DFT results

Task: estimate the Stillinger-Weber (force field) result for Hg4CdSe4Te in Imm2.
Answer: lowest optical phonon at the zone centre (negative if imaginary) 35.08 cm⁻¹

Q: What does PET-OMat-S (machine-learned potential) give for tetragonal TaCu2Ga3 in P4/mmm?
A: The lowest optical phonon at the zone centre (negative if imaginary) is 44.12 cm⁻¹.

Q: What does r²SCAN give for monoclinic ordered CdS0.75Te0.25 in Cm (-0.5% strain applied along the [100] axis)?
A: The lowest optical phonon at the zone centre (negative if imaginary) is 30.88 cm⁻¹.

Task: estimate the r²SCAN+D3(BJ)-ATM result for tetragonal Rb2KZrOF5 in I4mm.
Answer: lowest optical phonon at the zone centre (negative if imaginary) -73.72 cm⁻¹, mean electronic relative permittivity 2.176, long-wavelength refractive index (mean over directions) 1.475 and birefringence (extraordinary less ordinary index) 0.047